Computed values

We ran CCSD(T) at the basis limit on the SiH(SH) + H3Sn–I insertion reaction and found that its binding energy of the complex is 25.29 kJ/mol, its insertion barrier is -3.04 kJ/mol and its reaction energy is -162.31 kJ/mol.
When the Se-for-Si substitution at plane 2, site 1 (4-fold coordinated by Si) in a-Ti0.33Si0.67-on-Si contact sample 2 is calculated with PET-MAD (a learned potential, unrelaxed), the segregation energy from the bulk is -0.66 eV.
When the As_Si defect at film site 10 of Si/a-Ti0.50Si0.50 interface sample 11 (coordination environment: 5 Ti, 2 Si) is calculated with PET-MAD (a learned potential, unrelaxed), the segregation energy from the bulk is -0.246 eV.
We ran r²SCAN (VASP) on oxygen on Ir(111) at +0.8% strain and found that its O adsorption energy at 1/4 ML is -1.62 eV, its O adsorption energy from 1/4 to 1/2 ML is -1.43 eV, its O adsorption energy from 1/2 to 1 ML is -0.542 eV, its change in work function at 1/4 ML is 0.45 eV and its upright O vibration at 1/4 ML is 473 cm⁻¹.
When a Σ13(320) molybdenum grain boundary in its second structural variant with sulfur substituted at both the spacious site and the compressed site is calculated with r²SCAN (our DFT code, relaxing), the segregation energy per defect is -2.35 eV, the excess volume is 0.908 Å and the specific resistance is 1.365 fΩ m².
When the Ru(10-13) GB with C_i at site 1 and C_Ru at the small-volume site is calculated with r²SCAN, the segregation energy per defect is -0.0922 eV, the excess volume is 0.832 Å and the specific resistance is 0.6914 fΩ m².
We ran r²SCAN (VASP, relaxed) on N migration along the Si⁰–Si²⁺–CH2 path (CH2 replacing O) at the Si(110)/SiO2 interface under +4.4% strain (model A, entry 70: Si–Si = 2.40 Å, Si–O–Si = 157°) and found that its energy change in the hop is 0.238 eV and its migration barrier is 1.90 eV.
When Ga hopping along Ge(for Si²⁺)-O-Si²⁺ at a Si(001)/SiO2 interface, model B (across 13: Si-O-Si 143°) is calculated with PET-MAD (a learned potential), the energy change in the hop is 0.837 eV and the migration barrier is 1.11 eV.
When B for Si in the film (site 10, with 4 Ti and 4 Si as neighbours) at a contact of amorphous Ti0.33Si0.67 on Si, sample 3 is calculated with r²SCAN (VASP, relaxed), the segregation energy from the bulk is -1.07 eV, the shift of the electron barrier is -0.0633 eV and the volume added by the dopant is -2.57 Å³.
When Si migration along O-Si⁴⁺-O at the Si(001)/SiO2 interface under +0.7% strain (model A, around site 32, Si-O-Si angles 167° and 165°) is calculated with PET-MAD (a learned potential), the energy change in the hop is 0.268 eV and the migration barrier is 0.647 eV.
We ran OrbMol (a learned potential, on PBE0 structures) on the reaction of H2FSi-OSiF3 with two HF molecules and found that its barrier is 0.169 eV and its reaction energy is -0.202 eV.
We ran PET-MAD (a learned potential) on a Σ17(410) grain boundary in Cu with C in hole 3 and its roomy atom taken out and found that its segregation energy per defect is -0.0990 eV, its boundary energy is 1.56 J/m² and its excess volume is 0.907 Å.
When S hopping along Si²⁺-O-Si²⁺ at a Si(001)/SiO2 interface, model B (across 18: Si-O-Si 147°) at +6.0% strain is calculated with PET-MAD (a learned potential), the energy change in the hop is 0.109 eV and the migration barrier is 1.26 eV.
When the P-for-Si substitution at plane 3, site 1 (4-fold coordinated by Si) in a-Ti0.33Si0.67-on-Si contact sample 4 is calculated with r²SCAN (VASP, relaxed, k points: 4), the segregation energy from the bulk is -0.629 eV, the shift of the electron barrier is -0.710 eV and the volume added by the dopant is -3.34 Å³.
When a single hop of P along Si(2+)-O-Si(3+) at the interface of SiO2 with (001)-oriented silicon (structural model B, across site 24, bridge angle 152°) is calculated with PET-MAD (a learned potential), the formation energy relative to the atom in crystalline Si is 3.62 eV, the energy change in the hop is 0.241 eV and the migration barrier is 0.685 eV.
We ran r²SCAN on Si0.5Ge0.5 contacted by an amorphous Ti0.33(Si,Ge)0.67 film containing phosphorus on germanium site 4 (adjacent to 2 Ti, 3 Ge and 1 Si, sample 4) and found that its volume added by the dopant is -3.15 Å³, its energy left once the dopant is taken out is 0.0012 eV and its volume change left once the dopant is taken out, in size is 0.21 Å³.
When a Mo Σ3(112) grain boundary with C at interstitial site 2 and a vacancy at the tight site (3-fold supercell) is calculated with PET-MAD (a learned potential), the segregation energy per defect is -0.92 eV and the excess volume is 0.419 Å.
When oxygen on a monolayer of Fe on Cu(111) at +9% strain is calculated with r²SCAN (VASP), the O adsorption energy at 1/4 ML is -3.88 eV, the O adsorption energy from 1/4 to 1/2 ML is -3.21 eV, the O adsorption energy from 1/2 to 1 ML is -1.85 eV and the upright O vibration at 1/4 ML is 412 cm⁻¹.
When substitutional Sb on Si site 1 (3 Ge and 1 Si neighbours) in plane 2 of the a-Ti0.50(Si,Ge)0.50/Si0.5Ge0.5 contact (wide sample 1) is calculated with HSE06 + SOC, the segregation energy from the bulk is -1.06 eV and the shift of the electron barrier is -0.196 eV.
We ran PET-MAD (a learned potential) on C migration along the O–Si⁴⁺–O path in a-SiO2 containing an oxygen vacancy under +0.2% strain (around site 4, Si–O–Si angles 115° and 117°) and found that its energy change in the hop is 0.499 eV and its migration barrier is 1.05 eV.
When an O adlayer on a monolayer Ni film on the Co(0001) substrate is calculated with the mean of r²SCAN and BEEF-vdW, the O adsorption energy at 1/4 ML is -2.15 eV, the O adsorption energy from 1/4 to 1/2 ML is -1.19 eV, the O adsorption energy from 1/2 to 1 ML is 0.286 eV, the change in work function at 1/4 ML is 1 eV, the upright O vibration at 1/4 ML is 496 cm⁻¹ and the energy of swapping the top two layers under oxygen is -0.12 eV/atom.
When the oxidative addition of the H3Si–SiH3 bond to Al(SH) is calculated with HSE06 (Psi4), the insertion barrier is 95.30 kJ/mol, the reaction energy is -99.60 kJ/mol and the singlet-triplet gap of the attacker is 209.19 kJ/mol.
When the oxygen adlayer formed by 10 langmuirs of O2 at 450 K on Pt(111) strained by +2% is calculated with kinetic Monte Carlo on r²SCAN (VASP), the oxygen coverage is 0.12 ML.
When the S-for-Si substitution at plane 3, site 1 (4-fold coordinated by Si) in a-Ti0.50Si0.50-on-Si contact sample 17 is calculated with a tunnelling model on r²SCAN (VASP, relaxed), the log10 of the contact resistivity in Ω cm² is -9.49.
When a single O hop via Si⁰-Si²⁺-O (Si(001)/SiO2 interface, model B, entry #31, r(Si-Si) = 2.34 Å, θ(Si-O-Si) = 143°) is calculated with PET-MAD (a learned potential), the energy change in the hop is 5.34 eV and the migration barrier is 5.65 eV.
We ran r²SCAN (our DFT code, on a learned potential's structure) on a Σ13(510) boundary in tungsten decorated with oxygen at interstitial void 1 and found that its specific resistance is 1.527 fΩ m².
When O2 on Ti(0001) at an oxygen coverage of 1/4 ML is calculated with the mean of r²SCAN and BEEF-vdW, the O2 dissociation barrier is 0.00 eV, the O2 dissociative adsorption energy is -11.3 eV and the work function before O2 arrives is 4.37 eV.
We ran HSE06 (our DFT code, free layers: 2, layers: 4, vacuum ang: 18) on oxygen on Sc(0001) at -4% strain and found that its O adsorption energy at 1/4 ML is -6.69 eV and its change in work function at 1/4 ML is -0.09 eV.
We ran BEEF-vdW (Quantum ESPRESSO, free layers: 2, layers: 4) on O_ads on Os/Pd(111) capped with one monolayer of Pt (strain = +3.5%) and found that its O adsorption energy at 1/4 ML is -0.922 eV, its O adsorption energy from 1/4 to 1/2 ML is -0.566 eV, its O adsorption energy from 1/2 to 1 ML is 0.198 eV and its upright O vibration at 1/4 ML is 404 cm⁻¹.
When O-covered Co(0001) under a strain of +3% is calculated with BEEF-vdW (Quantum ESPRESSO) (remark: may be unconverged), the change in work function at 1/4 ML is 0.54 eV.
We ran the mean of r²SCAN and BEEF-vdW on an O adlayer on a monolayer Tc film on the Pt(111) substrate and found that its O adsorption energy at 1/4 ML is -3.84 eV, its O adsorption energy from 1/4 to 1/2 ML is -3.41 eV, its O adsorption energy from 1/2 to 1 ML is -3.03 eV, its change in work function at 1/4 ML is -0.13 eV, its upright O vibration at 1/4 ML is 466 cm⁻¹ and its energy of swapping the top two layers under oxygen is 0.64 eV/atom.
We ran the mean of r²SCAN and BEEF-vdW on O2 on Pd(111) at an oxygen coverage of 1/4 ML and found that its O2 dissociation barrier is 0.75 eV, its O2 dissociative adsorption energy is -0.914 eV and its work function before O2 arrives is 5.92 eV.